Relaxed structures from a DFT study of a free-standing (101) film of 8 cation layers cut from polar orthorhombic (Pca21) ZrO2; polar axis c, 1×2 cell, with 3 × (F⁻ added on the positive face and O replaced by F on the negative face) per 74 Å² cell

They can include metastable forms, forms that only their symmetry keeps from distorting, and reference structures, such as a clean host or a free molecule. Many lattices were held, and may come from another functional. Learned potentials proposed many of the starting structures, and made any amorphous part.

A film (6 F, 61 O and 32 Zr atoms), relaxed in r2SCAN+rVV10:
99
Lattice="5.0622 0 0 0 14.6506 0 0 0 30.7" pbc="T T F"
F 0.978 4.088 6.981
O 1.826 13.218 8.183
F 4.574 0.983 8.575
F 4.51 8.473 8.775
O 2.204 2.148 8.903
Zr 1.299 4.024 8.88
O 2.247 5.868 8.971
O 2.06 9.646 8.959
Zr 1.313 0.272 9.142
Zr 1.243 11.579 9.16
Zr 1.29 7.735 9.366
O 4.368 11.345 9.467
O 4.5 3.939 9.595
O 0.568 13.474 10.392
O 2.81 0.164 10.641
Zr 3.612 2.213 10.55
O 0.272 6.534 10.617
Zr 3.65 9.663 10.635
O 2.2 3.877 10.839
Zr 3.555 5.629 10.845
O 2.761 7.676 10.781
O 2.263 11.378 10.881
O 0.424 1.49 10.952
O 0.476 9.073 11.096
Zr 3.821 12.936 11.115
O 4.569 11.409 12.155
O 4.511 4.443 12.284
Zr 1.366 0.334 12.461
O 2.823 1.982 12.5
O 2.252 5.75 12.579
Zr 1.279 7.721 12.561
O 2.781 9.393 12.586
O 2.328 13.016 12.716
Zr 1.301 3.782 12.78
O 4.614 14.115 12.786
Zr 1.392 11.055 12.868
O 4.491 7.225 13.14
O 0.45 2.058 13.61
O 0.549 9.463 13.868
Zr 3.718 5.71 14.263
O 2.301 0.161 14.417
O 2.719 3.692 14.446
Zr 3.743 13.042 14.372
Zr 3.71 1.792 14.52
O 2.231 7.422 14.471
O 2.828 11.034 14.536
O 0.485 4.875 14.612
Zr 3.752 9.037 14.556
O 0.508 12.154 14.59
O 4.656 0.109 15.459
O 4.587 7.512 15.719
Zr 1.392 3.808 16.171
O 2.825 5.525 16.227
Zr 1.404 11.113 16.164
O 2.341 1.804 16.327
O 4.681 2.788 16.275
O 2.793 12.895 16.27
Zr 1.381 7.204 16.409
O 2.327 9.125 16.361
O 4.669 10.196 16.413
Zr 1.38 14.557 16.378
O 0.464 12.816 17.246
O 0.474 5.481 17.279
Zr 3.739 1.922 17.943
Zr 3.753 9.204 17.953
O 2.362 3.672 18.051
O 2.36 10.99 18.106
O 0.463 0.848 18.152
Zr 3.744 5.302 18.154
O 2.798 7.204 18.209
Zr 3.783 12.632 18.169
O 2.854 14.569 18.189
O 0.444 8.18 18.272
O 4.698 3.537 18.955
O 4.699 10.887 19.131
Zr 1.473 0.078 19.801
O 2.725 1.879 19.891
Zr 1.426 7.344 19.854
O 2.713 9.12 19.877
O 4.814 13.496 19.95
O 2.295 5.331 19.963
Zr 1.422 10.755 20.049
O 2.304 12.708 19.964
Zr 1.284 3.413 20.115
O 4.798 6.137 20.057
O 0.415 1.508 20.851
O 0.452 8.951 21.003
Zr 3.679 12.834 21.441
Zr 3.599 5.335 21.505
O 5 3.901 21.689
O 2.892 14.631 21.735
Zr 3.801 2.013 21.846
O 2.789 7.24 21.786
Zr 3.722 9.077 21.845
O 2.863 10.925 21.76
F 0.372 11.74 21.822
O 2.519 3.619 21.887
F 4.14 1.635 23.698
F 4.156 8.98 23.719

A film (6 F, 61 O and 32 Zr atoms), relaxed in r2SCAN+rVV10:
99
Lattice="5.0622 0 0 0 14.6506 0 0 0 30.7" pbc="T T F"
F 0.94 4.25 7.018
O 1.81 13.227 8.142
F 4.46 0.887 8.6
F 4.557 8.472 8.68
O 2.081 2.166 8.904
Zr 1.228 4.187 8.918
O 2.466 5.878 8.906
O 2.101 9.622 8.925
Zr 1.264 0.29 9.115
Zr 1.254 11.582 9.1
Zr 1.352 7.681 9.252
O 4.382 11.291 9.382
O 4.425 3.773 9.533
O 0.273 6.143 10.015
O 0.557 13.405 10.343
Zr 3.576 2.184 10.478
Zr 3.685 9.618 10.539
O 2.77 0.101 10.623
O 2.177 3.877 10.816
Zr 3.59 5.569 10.789
O 2.745 7.616 10.763
O 2.271 11.338 10.834
O 0.387 1.392 10.939
O 0.454 8.808 10.978
Zr 3.826 12.891 11.067
O 4.624 11.284 12.011
O 4.516 4.289 12.191
Zr 1.367 0.292 12.41
O 2.802 1.943 12.473
Zr 1.363 7.677 12.531
O 2.814 9.384 12.546
O 2.23 5.697 12.568
Zr 1.304 3.726 12.737
O 2.351 12.953 12.704
O 4.578 6.929 12.783
Zr 1.409 11.026 12.813
O 4.632 14.014 12.752
O 0.451 1.991 13.591
O 0.535 9.365 13.745
Zr 3.754 5.678 14.168
O 2.306 0.124 14.392
O 2.746 3.667 14.423
O 2.338 7.434 14.412
Zr 3.735 13.03 14.355
Zr 3.708 1.775 14.467
Zr 3.759 9.071 14.523
O 2.815 11.012 14.529
O 0.475 12.063 14.541
O 0.486 4.8 14.556
O 4.656 0.073 15.427
O 4.676 7.422 15.472
Zr 1.401 3.789 16.12
Zr 1.397 11.1 16.14
O 2.827 5.53 16.178
O 2.343 1.784 16.295
O 4.694 2.758 16.25
Zr 1.401 7.178 16.338
O 2.344 9.1 16.338
O 2.772 12.879 16.254
Zr 1.377 14.552 16.342
O 4.689 10.11 16.352
O 0.472 5.476 17.221
O 0.439 12.785 17.197
Zr 3.741 1.915 17.902
Zr 3.743 9.2 17.942
O 2.364 3.664 18.01
O 0.456 0.823 18.126
Zr 3.745 5.292 18.1
O 2.361 10.985 18.08
Zr 3.771 12.636 18.144
O 2.808 7.201 18.17
O 0.425 8.137 18.19
O 2.85 14.561 18.165
O 4.698 3.533 18.915
O 4.7 10.869 19.08
Zr 1.47 0.076 19.775
Zr 1.411 7.33 19.792
O 2.69 9.113 19.845
O 2.721 1.873 19.86
O 2.286 5.328 19.917
O 2.299 12.702 19.941
O 4.814 13.476 19.928
O 4.792 6.129 20.011
Zr 1.413 10.752 20.022
Zr 1.282 3.409 20.073
O 0.411 1.504 20.818
O 0.428 8.933 20.943
Zr 3.672 12.828 21.418
Zr 3.592 5.331 21.46
O 4.994 3.897 21.648
O 2.853 10.914 21.728
O 2.891 14.625 21.708
Zr 3.799 2.015 21.811
O 2.512 3.618 21.848
O 2.782 7.231 21.751
Zr 3.711 9.064 21.812
F 0.358 11.714 21.794
F 4.139 1.638 23.663
F 4.163 8.983 23.682
